Computed values

We ran PET-OMAD-S (machine-learned potential) on CaF2-type nickel disilicide (-2% uniaxial strain along [111]) and found that its lowest q = 0 optical phonon frequency ν_opt (minus sign if imaginary) is 305.8 cm⁻¹.
We ran PET-MAD-S 1.6 (machine-learned potential) on WMo₂Si₆ in C222 (+2% uniaxial strain along [100]) and found that its lowest q = 0 optical phonon frequency ν_opt (minus sign if imaginary) is 158.5 cm⁻¹.
When L12 triiron aluminide is calculated with PET-OMat-S (machine-learned potential), the lowest q = 0 optical phonon frequency ν_opt (minus sign if imaginary) is 221.2 cm⁻¹.
We ran LDA on GaAlAsSb in R3m and found that its lowest q = 0 optical phonon frequency ν_opt (minus sign if imaginary) is 50.36 cm⁻¹.
We ran PBE on indium tantalate in Cmmm (-1% biaxial strain in the (100) plane) and found that its lowest q = 0 optical phonon frequency ν_opt (minus sign if imaginary) is 59.49 cm⁻¹, its average electronic part of the relative permittivity is 4.993 and its n∞ (orientational average) is 2.235.
We ran SevenNet-l3i5 (machine-learned potential) on Ru₂IrNiSi₈ in R3m and found that its lowest q = 0 optical phonon frequency ν_opt (minus sign if imaginary) is 51.10 cm⁻¹.
We ran PET-MAD-S 1.6+D3(BJ) (machine-learned potential) on BaScGeH in P6̄m2 and found that its lowest q = 0 optical phonon frequency ν_opt (minus sign if imaginary) is 46.23 cm⁻¹.
We ran AM05 on Al₂NP in P3m1 (+1% biaxial strain in the (0001) plane) and found that its lowest q = 0 optical phonon frequency ν_opt (minus sign if imaginary) is 145.9 cm⁻¹.
When zinc-blende cadmium sulfide in F4̄3m (-1.5% biaxial strain in the (110) plane) is calculated with PBEsol, the lowest q = 0 optical phonon frequency ν_opt (minus sign if imaginary) is 238.2 cm⁻¹.
When an ultrathin sheet of tin selenide is calculated with PBEsol, the lowest q = 0 optical phonon frequency ν_opt (minus sign if imaginary) is 21.54 cm⁻¹.
When B2Te5 in I4/m is calculated with PBEsol, the lowest q = 0 optical phonon frequency ν_opt (minus sign if imaginary) is 85.20 cm⁻¹.
We ran rev-vdW-DF2 on SnZnS₂ in R3m and found that its lowest q = 0 optical phonon frequency ν_opt (minus sign if imaginary) is 39.67 cm⁻¹.